Computed values

1. beta-Ga$_{2}$O$_{3}$ (C2/m), Sn on the Ga site neighboring C on the O site, charge -1, on the O site with 4 Ga at 1.87 to 2.07 Å and the Ga site with 6 O at 1.94 to 2.07 Å, atom: Ga with 1 C at 1.93 Å and 5 O at 1.93 to 2.43 Å, 1.9 Å from the defect: PBEsol ΔSCF on r2SCAN geometries (remark: such values missed their lab check, which had only other elements) Ga 2p binding energy shift with respect to the corresponding site in the pristine bulk -0.98 eV, ΔE$_{B}$(Ga 2p) relative to the perfect-crystal Ga site average -1.04 eV
2. amorphous 3:1:1 indium-gallium-zinc oxide, Ga atom (with a share of the trapped electrons; neighbours O at 1.89, 1.91 and 1.95 Å; nearest metal In at 2.66 Å; 1.62 Å from the defect) at an O vacancy holding one H (charge -1; as H on metal; the missing O was bonded to 3 In and 1 Ga; nearest metals Ga at 1.6 Å, In at 1.8 Å, In at 2.3 Å, In at 2.7 Å and In at 3.4 Å): r2SCAN ΔSCF (remark: not checked against measurements; a learned potential made the glass; metals trap two of the electrons, and in HSE06 such forms are almost never as stable as charge +1; without the cell's charged background, about 0.2 eV higher per unit of positive charge) Ga 2p binding energy relative to the average for gallium in the defect-free film -0.27 eV
3. SiO$_{2}$ film on the GaN(1$\bar{1}$00) substrate, Ga atom (bonded to 3 N at 1.96 to 1.97 Å and 1 Ga at 2.85 Å; 1.9 Å from the defect's centre; 3.7 Å into the GaN from the interface) at an N vacancy (charge 0; spin moment 1 μB; 4.4 Å into the GaN from the interface) in a stack: HSE06 ΔSCF (remark: atoms' shifts narrowly missed their lab check; one small model of the interface; the mean of any spin-split line) Ga 2p CLS vs. the mean BE in the defect-free GaN interior -0.24 eV
4. amorphous In-Ga-Zn oxide (In:Ga:Zn = 1:2:1), Ga atom (with a share of the trapped electrons; neighbours O at 1.89, 1.92 and 2.00 Å; nearest metal In at 2.75 Å; 1.61 Å from the defect) at an O vacancy with one H 2.3 Å away (charge -1; as H on metal; the missing O was bonded to 1 In, 2 Ga and 1 Zn; the metals nearest to the vacant site are Ga at 1.6 Å, In at 1.7 Å, Ga at 2.5 Å, Zn at 2.6 Å and In at 3.7 Å): r2SCAN ΔSCF (remark: not checked against measurements; a learned potential made the glass; metals trap two of the electrons, and in HSE06 such forms are almost never as stable as charge +1; without the cell's charged background, about 0.2 eV higher per unit of positive charge) Ga 2p binding energy relative to the average for gallium in the defect-free film -0.88 eV
5. wurtzite GaN (P63mc), Cu on Ga's site, charge -2, atom: Ga with 4 N at 1.88 to 1.98 Å, 3.2 Å from the defect: PBEsol ΔSCF on r2SCAN geometries (remark: such values missed their lab check, which had only other elements) Ga 2p XPS chemical shift relative to the defect-free host -0.95 eV
6. gallium zinc oxide (amorphous, 5 Ga per 1 Zn), Ga atom (neighbours O at 1.83, 1.85 and 1.90 Å; H at 1.56 Å; nearest metal Ga at 2.94 Å; 1.56 Å from the defect) at an O vacancy holding one H (charge +1; as H on metal; the missing O was bonded to 2 Ga and 1 Zn; nearest metals Ga at 1.7 Å, Zn at 2.0 Å, Ga at 2.5 Å, Ga at 2.8 Å and Ga at 3.2 Å): HSE06 ΔSCF on r2SCAN geometries (remark: not checked against measurements; a learned potential made the glass; without the cell's charged background, about 0.2 eV higher per unit of positive charge) Ga 2p binding energy relative to the average for gallium in the defect-free film 0.02 eV
7. indium gallium oxide (amorphous, 1 In per 5 Ga), Ga atom (neighbours O at 1.81, 1.84 and 1.87 Å; H at 1.57 Å; nearest metal Ga at 2.94 Å; 1.57 Å from the defect) at interstitial H (charge -1; as H on metal; nearest metals Ga at 1.6 Å, Ga at 2.3 Å, Ga at 2.4 Å, Ga at 2.9 Å and In at 3.2 Å): LAK ΔSCF on r2SCAN geometries (remark: not checked against measurements; a learned potential made the glass; usually not the lowest form at this charge; without the cell's charged background, about 0.2 eV higher per unit of positive charge) Ga 2p binding energy relative to the average for gallium in the defect-free film -0.41 eV
8. amorphous Ga-Zn oxide (Ga:Zn = 1:2), Ga atom (with a share of the trapped electrons; neighbours O at 1.86, 1.93 and 2.00 Å; nearest metal Zn at 2.60 Å; 1.72 Å from the defect) at an O vacancy (charge 0; the missing O was bonded to 1 Ga and 3 Zn; nearest metals Zn at 1.5 Å, Ga at 1.7 Å, Zn at 2.2 Å, Zn at 2.2 Å and Zn at 3.3 Å): HSE06 ΔSCF on r2SCAN geometries (remark: not checked against measurements; a learned potential made the glass) Ga 2p binding energy relative to the average for gallium in the defect-free film -0.36 eV
9. indium gallium oxide (amorphous, 1 In per 2 Ga), Ga atom (with a share of the trapped electrons; neighbours O at 1.90, 1.94 and 2.16 Å; nearest metal Ga at 2.62 Å; 3.17 Å from the defect) at interstitial H (charge -1; as a hydroxyl; nearest metals Ga at 2.5 Å, In at 2.6 Å, Ga at 2.8 Å, In at 2.9 Å and Ga at 2.9 Å): LAK ΔSCF on r2SCAN geometries (remark: not checked against measurements; a learned potential made the glass; metals trap two of the electrons, and in HSE06 such forms are almost never as stable as charge +1; includes a lasting rearrangement of the glass; without the cell's charged background, about 0.2 eV higher per unit of positive charge) Ga 2p binding energy relative to the average for gallium in the defect-free film -0.39 eV
10. amorphous In-Ga oxide (In:Ga = 2:1), Ga atom (neighbours O at 1.84, 1.87, 1.92 and 1.97 Å; H at 1.73 Å; nearest metal In at 3.11 Å; 1.73 Å from the defect) at an O vacancy with one H 4.3 Å away (charge -1; as H on metal; the missing O was bonded to 2 In and 1 Ga; the metals nearest to the vacant site are In at 1.8 Å, In at 2.0 Å, In at 2.2 Å, In at 2.3 Å and In at 3.8 Å): LAK ΔSCF on r2SCAN geometries (remark: not checked against measurements; a learned potential made the glass; it may ionize in a larger cell; metals trap two of the electrons, and in HSE06 such forms are almost never as stable as charge +1; without the cell's charged background, about 0.2 eV higher per unit of positive charge) Ga 2p binding energy relative to the average for gallium in the defect-free film -0.45 eV
11. amorphous In-Ga-Zn oxide (In:Ga:Zn = 4:1:1), metal atom (of those within 4 Å) whose 1s level changes most at interstitial H (charge +1): r2SCAN ΔSCF (remark: not checked against measurements; a learned potential made the glass; without the cell's charged background, about 0.2 eV higher per unit of positive charge; some sites aren't minima in HSE06; some sites include a lasting rearrangement of the glass) Ga 2p ⟨ΔE$_{b}$⟩ over 4 Ga sites (zero at the mean Ga binding energy of the film without defects) 0.19 eV, Ga 2p XPS binding-energy shift from the element's average in the defect-free film (lowest of 4 sites occupied by Ga) -0.51 eV, ΔBE(Ga 2p) relative to the Ga mean in the defect-free film (max of 4 Ga sites) 0.58 eV, In 3d ⟨ΔE$_{b}$⟩ over 22 In sites (zero at the mean In binding energy of the film without defects) 0.22 eV, In 3d XPS binding-energy shift from the element's average in the defect-free film (lowest of 22 sites occupied by In) -0.39 eV, ΔBE(In 3d) relative to the In mean in the defect-free film (max of 22 In sites) 0.74 eV
12. amorphous Ga-Zn oxide (Ga:Zn = 2:1), Ga atom (neighbours O at 1.90, 1.91, 1.98 and 1.98 Å; H at 1.59 Å; nearest metal Ga at 2.89 Å; 1.59 Å from the defect) at interstitial H (charge -1; as H on metal; nearest metals Ga at 1.6 Å, Ga at 2.5 Å, Zn at 2.6 Å, Ga at 2.9 Å and Ga at 3.1 Å): r2SCAN ΔSCF (remark: not checked against measurements; a learned potential made the glass; usually not the lowest form at this charge; without the cell's charged background, about 0.2 eV higher per unit of positive charge) Ga 2p binding energy relative to the average for gallium in the defect-free film -0.76 eV